DFT results

Calculations on GaAl₄B₃Sb₈ (Cm) with r²SCAN yield an avg. 1NN shell distance (Sb site) of 2.483 Å.

Calculations on Sb₃AlN₂As₂ (P3m1) with r²SCAN (remark: doubtful: the result may have an error that comes from the set-up or the analysis) yield an avg. 1NN shell distance (Sb site) of 2.553 Å.

Calculations on AuSb₃O₆ (P2/m) with PBEsol yield an avg. 1NN shell distance (Sb site) of 2.384 Å.

With PBEsol, we obtain for Sb₂Se (C2/m) an avg. 1NN shell distance (Sb site) of 3.464 Å.